Simulation summary

Sc3Os2B in Fd-3m by r²SCAN -> max. atomic moment 0.06 μ_B, magnetic polarization J 0.06 T, unsigned degree of spin polarisation at E_F 19 %, magnetic energy difference ΔE = E_other − E_FM (lowest-energy other order) 10 meV per magnetic atom
AuCrF₅ (gold chromium fluoride) in C2/c, no. 15 by r2SCAN+U -> max. atomic moment 2.35 μ_B, magnetic polarization J 0.00 T, magnetic energy difference ΔE = E_other − E_FM (lowest-energy other order) -34 meV per magnetic atom
Zr₅Al₃ intermetallic in I4/mcm, no. 140 by GGA-PBE -> max. atomic moment 0.19 μ_B, magnetic polarization J 0.10 T, unsigned degree of spin polarisation at E_F 14 %, magnetic energy difference ΔE = E_other − E_FM (lowest-energy other order) 0.0 meV per magnetic atom
Gd2O3 in Pnma by r²SCAN -> max. atomic moment 6.87 μ_B, magnetic polarization J 0.00 T, magnetic energy difference ΔE = E_other − E_FM (lowest-energy other order) -4 meV per magnetic atom
U₂ReC₂ (uranium rhenium carbide) in I4/mmm, no. 139 by r²SCAN -> max. atomic moment 0.66 μ_B, magnetic polarization J 0.00 T, unsigned degree of spin polarisation at E_F 0.0 %, magnetic energy difference ΔE = E_other − E_FM (lowest-energy other order) -15 meV per magnetic atom
Cr₂SeBr₃ in Cc, no. 9 by r2SCAN+rVV10 -> max. atomic moment 3.47 μ_B, magnetic polarization J 0.00 T, magnetic energy difference ΔE = E_other − E_FM (lowest-energy other order) -1.3 meV per magnetic atom
Ba₂CuHgO₄ (barium copper mercury oxide) in P4/mmm, no. 123 by r2SCAN+rVV10 -> max. atomic moment 0.48 μ_B, magnetic polarization J 0.00 T, magnetic energy difference ΔE = E_other − E_FM (lowest-energy other order) -50 meV per magnetic atom
BaCr₂Sb₂ (barium chromium antimonide) in I4/mmm, no. 139 by r2SCAN+rVV10 -> max. atomic moment 3.59 μ_B, magnetic polarization J 0.00 T, unsigned degree of spin polarisation at E_F 0.0 %, magnetic energy difference ΔE = E_other − E_FM (lowest-energy other order) -48 meV per magnetic atom
BaGdCuO₂(BO₃) in P4bm, no. 100 by r²SCAN -> max. atomic moment 6.90 μ_B, magnetic polarization J 0.00 T, magnetic energy difference ΔE = E_other − E_FM (lowest-energy other order) -39 meV per magnetic atom
NaLiMnO₂ (sodium lithium manganese oxide) in P3m1, no. 156 by r²SCAN -> max. atomic moment 3.85 μ_B, magnetic polarization J 0.00 T, magnetic energy difference ΔE = E_other − E_FM (lowest-energy other order) -164 meV per magnetic atom
Na2PuF6 in P-3 by r²SCAN (remark: the magnetic order is undecided) -> max. atomic moment 3.52 μ_B, magnetic polarization J 0.41 T, magnetic energy difference ΔE = E_other − E_FM (lowest-energy other order) 0.0 meV per magnetic atom
BaMnZnAs₂ (barium manganese zinc arsenide) in P4/nmm, no. 129 by r2SCAN+rVV10 -> max. atomic moment 3.89 μ_B, magnetic polarization J 0.00 T, magnetic energy difference ΔE = E_other − E_FM (lowest-energy other order) -459 meV per magnetic atom